compound; symmetry; case; method; remark; result
HfPd5; Cmmm, orthorhombic; (131) slab; DFT-r2SCAN; on (131), with the saddle 0.71 eV below the gas; dissociative adsorption barrier of gas-phase H2O (r2SCAN) 0.00 eV
ScNi2Si2; I4/mmm, tetragonal; (103) slab; DFT-r2SCAN; on (103), with the saddle 0.14 eV below the gas; dissociative adsorption barrier of gas-phase H2O (r2SCAN) 0.00 eV
SrAu11Ga; C2/m, monoclinic; (110) slab; DFT-r2SCAN; on the SrAu3 side of (110), O next to Sr, H to Au; "dissociative adsorption barrier of gas-phase H2O (r2SCAN) 0.08 eV; dissociation barrier of adsorbed H2O (r2SCAN) 0.97 eV; E_TS(H2O dissociation, r²SCAN) 0.08 eV"
FeIr3Al4; P4/mmm; (110) surface; DFT-r2SCAN; on (110), with the saddle 0.10 eV below the gas; dissociative adsorption barrier of gas-phase H2O (r2SCAN) 0.00 eV
Nb2AlC MAX phase; P6_3/mmc, hexagonal; (10-10) slab; DFT-r2SCAN; on (10−10), with the saddle 0.36 eV below the gas; dissociative adsorption barrier of gas-phase H2O (r2SCAN) 0.00 eV
eta-Hf3N2; -; (0001) slab; DFT-r2SCAN; on (0001), with the saddle 0.73 eV below the gas; dissociative adsorption barrier of gas-phase H2O (r2SCAN) 0.00 eV
ZrGe2; Cmcm; (021) surface; DFT-r2SCAN; on (021), with the saddle 0.12 eV below the gas; dissociative adsorption barrier of gas-phase H2O (r2SCAN) 0.00 eV
Li12Ag6In; R-3; (0001) surface; DFT-r2SCAN; on (0001), with the saddle 0.63 eV below the gas; dissociative adsorption barrier of gas-phase H2O (r2SCAN) 0.00 eV
HfCuGe2; P4/nmm, tetragonal; (112) slab; DFT-r2SCAN; on (112), with the saddle 0.65 eV below the gas; dissociative adsorption barrier of gas-phase H2O (r2SCAN) 0.00 eV
PtGaSn; P4/nmm, tetragonal; (101) slab; DFT-r2SCAN; on (101), O next to Ga, H to Pt; "dissociative adsorption barrier of gas-phase H2O (r2SCAN) 0.19 eV; dissociation barrier of adsorbed H2O (r2SCAN) 0.67 eV; E_TS(H2O dissociation, r²SCAN) 0.195 eV; r²SCAN co-adsorption energy of adjacent H2O fragments -0.28 eV"
Sc3AsTe2; R-3m, rhombohedral; (01-12) slab; DFT-r2SCAN; on (01−12), with the saddle 0.07 eV below the gas; dissociative adsorption barrier of gas-phase H2O (r2SCAN) 0.00 eV
VW2B4; Immm; (112) surface; DFT-r2SCAN; on (112), with the saddle 0.04 eV below the gas; dissociative adsorption barrier of gas-phase H2O (r2SCAN) 0.00 eV